Calculated properties

According to optB86b-vdW, a parallel bilayer of CdI2-type ZnBr2 on GaSe in AbbA BcA stacking (site order bottom to top, uppercase = anion, coherently strained layers) (remark: not checked against measurements) has a valence band edge Ev relative to the vacuum above the top surface of -5.885 eV and an EC − E_vac,top of -3.978 eV. At the r2SCAN ΔSCF level, an O atom (neighbours Ga at 1.90 Å (which has 4 O), In at 2.09 Å (5 O), In at 2.22 Å (6 O), In at 2.43 Å (6 O); 2.0 Å from the defect) at an O vacancy (charge +2; the missing O was bonded to 2 In and 1 Ga; nearest metals Ga at 1.7 Å, In at 2.1 Å, In at 2.3 Å, In at 3.2 Å and Ga at 3.3 Å) in amorphous oxide with a metal composition of In:Ga:Zn = 3:1:1 (remark: not checked against measurements; a learned potential made the glass; without the cell's charged background, about 0.2 eV higher per unit of positive charge) shows a ΔEB(O 1s) with respect to the pristine-film O average of 0.78 eV. According to r2SCAN+rVV10, SiH2(NHtBu)2 adsorbed on bare GaAs(110) (intact molecule, surface coverage 0.55 nm^-2) has a surface preparation energy (distortion to the adsorption geometry) of 0.45 eV, a deformation energy of the adsorbate of 0.46 eV, an adsorbate-slab interaction energy, excluding deformation energies of -2.10 eV and a dispersion component of the adsorption energy from the nonlocal correlation functional of -0.62 eV. At the r2SCAN+rVV10 level, the reaction Si-Si + H2 → Si-H + H-Si of one molecule with one Si-Si bond in amorphous SiOₓ with x = 1.5 (modelled as Si44O66) (at one 2.36 Å bond picked for a low transition state and for a low product, with the attacked Si bonded to 2 O and 2 Si, and the leaving Si to 2 O and 2 Si at angles of 100°, 101° and 108° to the bond, at the transition state) (remark: the glass is a bond-switching model; other bonds change too; the highest of 2 saddles) shows a QTAIM charge of the attacked Si center of 1.82 e, a net Bader charge on the departing Si of 1.82 e, a net Bader charge on the reacting molecule's attacking H of -0.69 e and a QTAIM charge of the transferred H atom of -0.46 e. According to r2SCAN, an O atom (bonded to 1 In, 1 Ga and 1 Zn; 3.25 Å from the defect) at an O vacancy (charge 0; the missing O was bonded to 3 In and 1 Ga; nearest metals In at 1.9 Å, In at 2.1 Å, In at 2.3 Å, Ga at 2.9 Å and Zn at 3.3 Å) in amorphous oxide with a metal composition of In:Ga:Zn = 3:1:2 (remark: not checked against measurements; a learned potential made the glass; with the core hole its sign may differ) has a ΔEB(O 1s, initial state) with respect to the pristine-film O average of -0.41 eV and an initial-state contribution to the O 1s binding energy shift, referenced to the same atom with no defect present of 0.08 eV. According to G0W0@ωB97X-D3(BJ)//ωB97X-D3(BJ), gaseous Ga(allyl)2 (name: bis(allyl)gallium) (remark: not checked against measurements) has an ionization energy of occupied level 7, counted from the highest, degenerate levels grouped of 11.4 eV, an ionization energy of occupied level 8, counted from the highest, degenerate levels grouped of 12.5 eV, an ionization energy of occupied level 9, counted from the highest, degenerate levels grouped of 13.2 eV, an ionization energy of occupied level 10, counted from the highest, degenerate levels grouped of 13.7 eV, an ionization energy of occupied level 11, counted from the highest, degenerate levels grouped of 14.4 eV and an ionization energy of occupied level 12, counted from the highest, degenerate levels grouped of 14.5 eV. At the r2SCAN level, a Si dangling bond (backed by three Si, a centre of the Pb family) with added SH near the interface of Si₄O₅N₂ layer on Si(001) (Si side of interface 1, d = 0.9 Å) (remark: one site in one model; one charge is only metastable; a lower structure may be missing; the passivant also bonds to other atoms; the same calculation in HSE06 missed its lab check) shows a thermodynamic transition level ε(+1/0) relative to the Si valence band maximum of -1.68 eV. At the r2SCAN level, polar orthorhombic (Pca21) Hf0.5Zr0.5O2 with Sr on 3.12% of the cation sites and compensating vacancies on 1.56% of the O sites ((001) film at -2% biaxial strain, one quasi-random Zr16Hf15SrO63 cell, uniform polarization reversal with oxygen crossing the cation planes, through Pbcm) (remark: not checked against measurements) shows a switching barrier Eb of 139.2 meV per formula unit, an energy difference between the reversed and initial states at fixed dopant positions of 0.7 meV per formula unit and a Ps = ΔP/2 along the c axis of 64.6 μC/cm2. At the B3LYP-D4/C-PCM level, the second transition state in the aqueous cleavage of the Ge-Ge bond of Ge(GeH3)3-GeH3 (a cluster model of germanium) by water (helped by H3PO4) (3 further explicit waters, etchant at 1 mol/L, direct path with no adduct; at this point: H transfer) shows a Ge(central)–Ge(leaving) bond length of 4.192 Å and an imaginary-mode frequency νi (magnitude) of 936 cm-1. At the r2SCAN+rVV10 level, the reaction Si-Si + HBr → Si-Br + H-Si of one molecule with one Si-Si bond in amorphous Si₄₀O₇₀ (SiOₓ, x = 1.75) (at one 2.3 Å bond picked for a low product, with the attacked Si bonded to 3 O and 1 Si, and the leaving Si to 3 O and 1 Si at angles of 110°, 110° and 111° to the bond, with the molecule beside it, before it reacts) (remark: the glass is a bond-switching model) shows a distance d between the Si at the site of attack and the leaving Si of 2.29 Å, a distance of the molecule's bromine atom from the attacked silicon atom of 3.17 Å, a distance d(Br–H) between the molecule's Br and the H being transferred of 1.43 Å and a distance between the leaving Si and the transferred H of 4.69 Å. According to r2SCAN ΔSCF, an O atom (of a hydroxyl; neighbours Zn at 1.94 Å (which has 4 O), Zn at 2.11 Å (4 O); H at 0.974 Å; 0.97 Å from the defect) at interstitial H (charge -1; as a hydroxyl; nearest metals Zn at 2.4 Å, Ga at 2.6 Å, Zn at 2.6 Å, Ga at 2.6 Å and Zn at 3.0 Å) in amorphous ternary oxide containing gallium and zinc in a mole ratio of 1 to 2 (remark: a learned potential made the glass; metals trap two of the electrons, and in HSE06 such forms are almost never as stable as charge +1; without the cell's charged background, about 0.2 eV higher per unit of positive charge) has a ΔEB(O 1s) with respect to the pristine-film O average of 0.07 eV. According to r2SCAN, S on O's site next to Ta on Hf's site in monoclinic HfO2 in P21/c (charge +1, on the O site with 3 Hf at 2.04 to 2.14 Å) (remark: such values missed their lab check) has an initial-state O 1s core-level binding energy shift relative to pristine bulk for an atom 2.2 Å from the defect center (3rd highest value among 3 inequivalent site types at that distance) of 0.23 eV, an oxygen 1s initial-state chemical shift in binding energy, referenced to the perfect lattice, for the atom with the 2nd highest value among 3 distinct kinds lying 2.2 Å from the centre of the defect of 0.42 eV, an initial-state ΔEB(O 1s), defective minus perfect crystal, for a single atom 2.2 Å from the defect centre (highest signed value of 3 site types there) of 0.83 eV, an initial-state chemical shift of the oxygen 1s binding energy for one atom 2.3 Å from the centre of the defect, referenced to the perfect lattice of 0.38 eV, an initial-state chemical shift of the oxygen 1s binding energy for one atom 2.9 Å from the centre of the defect, referenced to the perfect lattice of 0.72 eV and an initial-state chemical shift of the oxygen 1s binding energy for one atom 3.1 Å from the centre of the defect, referenced to the perfect lattice of 0.74 eV. According to optB86b-vdW on r2SCAN geometries, Ta on Ti's site in RuTi in Pm-3m (rich limits set by the pure elements or spontaneous vacancies, ignoring other compounds) (remark: not checked against measurements) has a dissolution energy of Ta from bulk Ta (Ru-rich) of -0.87 eV and a dissolution energy of Ta from bulk Ta (Ti-rich) of 0.66 eV. According to HSE06 (partly with r2SCAN force constants) + T-matrix and Boltzmann transport, As on O's site in wurtzite BeO in P63mc (neutral, 1 unpaired electron, 1e20 defects/cm³, averaged over directions) (remark: the same calculation in r2SCAN missed its lab check; leaves out scattering by the defect's spin or reorientation; from a small supercell, whose images affect the defect strongly) has a relative decrease in lattice thermal conductivity κL at room temperature of 67 % and an increase in thermal resistivity at room temperature of 5.2 m K/kW. At the LAK level, F_O in the TiN(001)/m-HfO₂(010)/TiN(001) stack with 7.5 excess O per nm² (distance to the outermost electrode plane 4.5 Å, interface 1, in HfO₂ (monoclinic), coordination 3 Hf, sheet density 9.4×10¹³ cm⁻²) (remark: one site in one model; includes a wider rearrangement of the stack; not checked against measurements) shows a defect formation energy at the electrode Fermi level, referenced to F₂ and O₂ molecules of -0.52 eV. According to HSE06 on r2SCAN geometries, an O atom (bonded to 4 In at 2.14 to 2.31 Å) in amorphous In-Zn oxide (In:Zn = 5:1) (defect-free, quenched sample 7) (remark: such values missed their lab check; a learned potential made the glass) has a C_Q(¹⁷O) of 2.00 MHz.